Simulation summary

Formula & Case & Theory & Remark & Mean formation energy per adsorbate (1.1 per nm², against O2(g)) [eV] & Mean formation energy per adsorbate (4.4 per nm², against O2(g)) [eV] & Mean formation energy per adsorbate (6.6 per nm², against O2(g)) [eV] & Mean formation energy per adsorbate (8.8 per nm², against O2(g)) [eV] & Mean formation energy per adsorbate (11.0 per nm², against O2(g)) [eV] \\
\hline
O adlayer on the mixed Al/Co-terminated CoAl(110) surface & cell cross-section 0.91 nm^2 & optB88-vdW//rev-vdW-DF2 & not checked against measurements & -3.31 & -3.51 & -3.51 & -3.51 & -3.43 \\